DFT results

crystal & space group & system & theory & remark & work function Φ [eV] \\
\hline
AgCu2GaS4 (010) & Pmn21, orthorhombic & 12.7-Å-thick slab & r²SCAN+SOC & - & 5.66 \\
ScHfAg & - & (001)-oriented slab, film thickness ca. 12 Å, Miller indices {001} in the underlying tetragonal lattice, Li substitution at the outermost Sc positions & SOGGA & - & 3.65 \\
ordered Ba2As0.5P0.5 (101) & P4/mmm, tetragonal & 17.6-Å-thick slab & WC & doubtful: the pseudopotential, basis or grid may have caused an error & 1.43 \\
Cr2Rh3Pt4 (001) & C2/m, monoclinic & 15.3-Å-thick slab & r2SCAN meta-GGA & not the ground state; doubtful & 4.65 \\
FeSi2 & - & (110)-oriented slab, ~8 Å thick, outermost Fe replaced by Cr & r2SCAN meta-GGA & doubtful & 4.33 \\
Ca3Mg2In2 & Immm & (001) surface, 10.5 Å film & mBEEF & - & 2.60 \\
Zr3FeCu & C2/m & (100) surface, 15.7 Å film & optPBE-vdW & - & 3.20 \\
MnAu2Sn6 & Immm & (001) surface, 7.1 Å film & optB88-vdW & - & 4.58 \\
Hf4VN4 (110) & I4/m, tetragonal & 9.8-Å-thick slab & HSE06 hybrid DFT & - & 2.77 \\
MgCu3Zn2 & - & (10-10)-oriented slab, ~11 Å thick, outermost Cu replaced by Ag & vdW-DF2 & - & 4.18 \\
Ta2NbIn2Se6 & R32 & (10-11) surface, 10.1 Å film & DFT (PBEsol) & - & 4.18 \\
Na2IrO4 (001) & C2/m, monoclinic & 5.2-Å-thick slab & DFT (PBEsol) & - & 4.25 \\
SrPd4Si4 & - & (100)-oriented slab, thickness ≈ 8 Å, indices referred to the ordered cell, Pt substituted for the outermost Pd & HSE06 hybrid DFT & - & 4.40 \\
NbV6Mo2 (001) & C2/m, monoclinic & 8.7-Å-thick slab & HISS & - & 3.60 \\
Cu5Al & - & (10-10)-oriented slab, t_film ≈ 8 Å, surface ∥ parent {11-20}_hex & DFT (PBEsol) & - & 4.64 \\
Mn5FeCo6 & Cmmm & (010) surface, 17.9 Å film & DFT (PBEsol) & - & 4.79 \\
GdGa2 & P6/mmm & (11-20) surface, 8.4 Å film & HSE06 hybrid DFT & - & 4.30 \\
U2Co2Al (100) & P4/mbm, tetragonal & 10.5-Å-thick slab & DFT-LDA & - & 3.30 \\
SrMg2Ag (001) & Cmcm, orthorhombic & 8.4-Å-thick slab & r2SCAN meta-GGA & - & 3.33 \\
ZrMoGe (010) & Pnma, orthorhombic & 5.3-Å-thick slab & HISS & - & 4.00 \\
PtSbSe (010) & Pmn21, orthorhombic & 10.3-Å-thick slab & BEEF-vdW & - & 4.53 \\
Mn3Fe4 & C2/m & (110) surface, 7.6 Å film & HSE06 hybrid DFT & doubtful: the result may owe much to the strain of another method's geometry & 4.22 \\
Tc2P3 & - & (100)-oriented slab, ~10 Å thick, outermost P replaced by As & optB86b-vdW & - & 5.03 \\
NaMoF6 (001) & Fm-3m, cubic & 12.5-Å-thick slab & optB88-vdW & - & 5.49 \\